DFT results

With r²SCAN+rVV10, we obtain for a free-standing (100) slab of tetragonal (P42/nmc) ZrO2 with 8 cation layers (planes indexed using lattice constants 3.6, 3.6, 5.2 Å, after adsorption of 1 HF on each face of the 37 Å² cell) (remark: not checked against measurements; sensitive to the arrangement of H; the k-mesh can miss a band edge) an Eea relative to the bulk conduction-band edge (mean of both sides) of 3.10 eV. With one-shot HSE06 on r²SCAN+rVV10 orbitals and geometries, we obtain for a free-standing (100) film of 8 cation layers cut from tetragonal (P42/nmc) HfO2 (indexed on a 3.6 × 3.6 × 5.2 Å cell, with 1 × (O added as a peroxide) on each face per 37 Å² cell) (remark: not checked against measurements; it may have no barrier to the lower form; only metastable; the k-mesh can miss a band edge) an Eea relative to the bulk conduction-band edge (mean of both sides) of 1.44 eV. Calculations on a free-standing (100) slab of polar orthorhombic (Pca21) Hf0.5Zr0.5O2 with 6 cation layers (polar axis: c, ordering: alternate Hf and Zr planes, adsorbate loading per face: 1 HF per 26 Å²) with r²SCAN+rVV10 (remark: not checked against measurements; sensitive to the arrangement of H; the k-mesh can miss a band edge) yield an electron affinity E_vac − EC (bulk EC, surface with positive bound polarization charge) of 3.42 eV and an electron affinity E_vac − EC (bulk EC, surface with negative bound polarization charge) of 3.64 eV.